First-principles data

| formula | system | method | remark | result |
|---|---|---|---|---|
| ALD surface step TiHI₃* + H* → TiI₃* + H₂* on the Al-terminated γ-TiAl(110) slab | - | harmonic transition-state theory on RPBE//rev-vdW-DF2 | the saddle is only one stage's, and another may be higher; a lower path, on which other bonds change too, may exist; DFT didn't follow the whole path | log10 of the forward rate coefficient in s⁻¹ per surface site at 200 °C, for unit coverages of the reactants -0.4; log10 of the forward rate coefficient in s⁻¹ per surface site at 300 °C, for unit coverages of the reactants 2.1; log10 of the forward rate coefficient in s⁻¹ per surface site at 400 °C, for unit coverages of the reactants 3.8; log10(k_rev/s⁻¹) at 300 °C, per site at unit coverages 5.0 |
| Ir(CH₂CHCH₂)₂* + H* → Ir(CH₂CHCH₂)* + CH₃CHCH₂* on the Si-terminated IrSi(011) surface (b < a < c) | - | harmonic transition-state theory on optB88-vdW//rev-vdW-DF2 | the same calculation in rev-vdW-DF2 missed its lab check on barriers; the saddle is only one stage's, and another may be higher; DFT didn't follow the whole path | log10 of the forward rate coefficient in s⁻¹ per surface site at 200 °C, for unit coverages of the reactants 3.7; log10 of the forward rate coefficient in s⁻¹ per surface site at 300 °C, for unit coverages of the reactants 5.6; log10 of the forward rate coefficient in s⁻¹ per surface site at 400 °C, for unit coverages of the reactants 6.9; log10(k_rev/s⁻¹) at 300 °C, per site at unit coverages 0.6 |
| reaction AlH3(N(CH3)3)* → AlH3* + N(CH3)3* on Al/Ni-terminated NiAl(110) precovered with 6.4 Cl per nm² | periodic surface cell of 0.94 square nanometres | harmonic transition-state theory on r²SCAN+rVV10//rev-vdW-DF2 | the same calculation in rev-vdW-DF2 missed its lab check on clean surfaces' barriers; the layer rearranges into a higher form than its reference, and a lower one may exist; the search may have missed a lower arrangement of the layer; only an estimate, as no saddle converged; may be too fast, as any rise to the separated fragments isn't counted | log10 of the forward rate constant in s⁻¹ at 200 °C -1.4; log10 of the forward rate constant in s⁻¹ at 300 °C 1.5; log10 of the forward rate constant in s⁻¹ at 400 °C 3.6 |
| the reaction AlH2* + CuCl* → AlH2Cl* + Cu* on Al-terminated θ-CuAl2(001) | - | harmonic transition-state theory on r²SCAN+rVV10//rev-vdW-DF2 | the same calculation in rev-vdW-DF2 missed its lab check on barriers; the saddle is only one stage's, and another may be higher; a lower minimum lies just before the saddle; DFT didn't follow the whole path | log10 of the forward rate coefficient in s⁻¹ per surface site at 200 °C, for unit coverages of the reactants 10.0; log10 of the forward rate coefficient in s⁻¹ per surface site at 300 °C, for unit coverages of the reactants 10.5; log10 of the forward rate coefficient in s⁻¹ per surface site at 400 °C, for unit coverages of the reactants 10.8 |
| decomposition of surface-bound CHOH to surface-bound CH and OH on silicon-terminated TaSi₂(101̄2) | - | harmonic transition-state theory on rev-vdW-DF2 | this method missed its lab check on barriers; the surface itself rearranges | log10 of the forward rate constant in s⁻¹ at 200 °C 8.8; log10 of the forward rate constant in s⁻¹ at 300 °C 9.6; log10 of the forward rate constant in s⁻¹ at 400 °C 10.1 |
| the reaction Ti(HBr)NBr2* → TiNBr2* + HBr* on N/Ti-terminated TiN(100) | - | harmonic transition-state theory on rev-vdW-DF2 | this method missed its lab check on barriers; a bond is so stretched that an adsorbate may be little more than its pieces; freeing the products takes more than this barrier; a reactant or product has no intact minimum | log10 of the forward rate constant in s⁻¹ at 200 °C 11.9; log10 of the forward rate constant in s⁻¹ at 300 °C 12.0; log10 of the forward rate constant in s⁻¹ at 400 °C 12.1 |
| CH₂NH* dissociation to CH₂N* + H* at the (0001) surface of cobalt | - | harmonic transition-state theory on rev-vdW-DF2 | this method missed its lab check on barriers | log10 of the forward rate constant in s⁻¹ at 200 °C 6.8; log10 of the forward rate constant in s⁻¹ at 300 °C 7.9; log10 of the forward rate constant in s⁻¹ at 400 °C 8.8; log10(k_rev/s⁻¹) at 300 °C, per site at unit coverages 3.0; log10 of the reactive sticking coefficient at 300 °C 0.0 |
| Mo(CH₂CHCH₂)₄* dissociation into Mo(CH₂CHCH₂)₃* and CH₂CHCH₂* on Mo(110) | - | harmonic transition-state theory on optB88-vdW//rev-vdW-DF2 | the same calculation in rev-vdW-DF2 missed its lab check on barriers | log10 of the forward rate constant in s⁻¹ at 200 °C 6.5; log10 of the forward rate constant in s⁻¹ at 300 °C 7.6; log10 of the forward rate constant in s⁻¹ at 400 °C 8.4; log10(k_rev/s⁻¹) at 300 °C, per site at unit coverages -28.5; log10 of the reactive sticking coefficient at 300 °C 0.0 |